Calculated properties

Q: What does r2SCAN meta-GGA give for Sc8Ge4TeSe3 (No. 166)?
A: The c44 is 59.65 GPa, the ν (Hill average) is 0.240, the longitudinal sound speed in the polycrystalline material is 5.384 km s⁻¹, the polycrystalline transverse sound velocity is 3.149 km s⁻¹ and the Θ_D (elastic) is 373.5 K.

Task: estimate the PET-OMAD-S (machine-learned potential) result for Nb5Pd (No. 123).
Answer: c44 32.82 GPa, ν (Hill average) 0.400, longitudinal sound speed in the polycrystalline material 4.764 km s⁻¹, polycrystalline transverse sound velocity 1.945 km s⁻¹ and Θ_D (elastic) 254.3 K

Q: What does r2SCAN meta-GGA give for Cs3SO4H (No. 215) (constrained to the Cs3SO4F lattice)?
A: The c44 is 11.04 GPa, the ν (Hill average) is 0.293, the longitudinal sound speed in the polycrystalline material is 3.206 km s⁻¹, the polycrystalline transverse sound velocity is 1.736 km s⁻¹ and the Θ_D (elastic) is 202.2 K.

Q: What does SevenNet-l3i5 (machine-learned potential) give for Hf4CrCN4 (I4mm)?
A: The c44 is 94.59 GPa, the ν (Hill average) is 0.306, the longitudinal sound speed in the polycrystalline material is 5.874 km s⁻¹, the polycrystalline transverse sound velocity is 3.107 km s⁻¹ and the Θ_D (elastic) is 456.8 K.

Task: estimate the SevenNet-0 (machine-learned potential) result for Mg2Cu2BiSb (No. 115).
Answer: c44 22.41 GPa, ν (Hill average) 0.362, longitudinal sound speed in the polycrystalline material 3.727 km s⁻¹, polycrystalline transverse sound velocity 1.735 km s⁻¹ and Θ_D (elastic) 209.9 K

Task: estimate the PET-OMat-S+D3(BJ) (machine-learned potential) result for Ti2Sn2S5Se3 (No. 156).
Answer: c44 9.74 GPa and ν (Hill average) 0.276

Q: What does PET-MAD-S 1.6 (machine-learned potential) give for WPd2Au (No. 166)?
A: The c44 is 38.67 GPa, the ν (Hill average) is 0.366, the longitudinal sound speed in the polycrystalline material is 3.868 km s⁻¹, the polycrystalline transverse sound velocity is 1.778 km s⁻¹ and the Θ_D (elastic) is 237.9 K.

Task: estimate the PET-MAD-S 1.6 (machine-learned potential) result for Al2W5 (No. 166).
Answer: c44 61.62 GPa, ν (Hill average) 0.307, longitudinal sound speed in the polycrystalline material 4.642 km s⁻¹, polycrystalline transverse sound velocity 2.451 km s⁻¹ and Θ_D (elastic) 326.7 K